Calculated properties

the thermal ALD process for CoSi with Co(CH2CHCH2)(CO)3 as the first precursor and SiH4 as the second reactant on Co- and Si-co-terminated CoSi(100) (doses: 10 Pa for 2 s then 100 Pa for 10 s, with 5 s purges) was studied in a mean-field microkinetic model on RPBE//rev-vdW-DF2 (worse than guessing on published processes) (remark: this model missed its lab check; growth from the precursor alone may be false; the model has no sink for the precursor's carbon, so any that stays limits growth; unlimited, CVD-like growth from an endless supply of gas, off the film's composition), where its net Co loading per cycle at T = 300 °C equals 0.31 atoms/nm² and its net Si loading per cycle at T = 300 °C equals 0.63 atoms/nm².